Simulation summary

compound  system  functional  remark  initial-state Zn 1s core-level binding energy shift relative to the Zn average in the defect-free film [eV]  initial-state zinc 1s core-electron binding energy minus that of the same atom without the defect [eV]
amorphous InGaZnO4  Zn atom (bonded to 4 O; 2.94 Å from the defect) at interstitial H (charge +1; as a hydroxyl; nearest metals Ga at 2.5 Å, Zn at 2.5 Å, Zn at 2.7 Å, Ga at 2.7 Å and Ga at 2.8 Å)  DFT-r2SCAN  not checked against measurements; a learned potential made the glass; includes a lasting rearrangement of the glass; without the cell's charged background, about 0.2 eV higher per unit of positive charge; with the core hole its sign may differ  0.38  0.20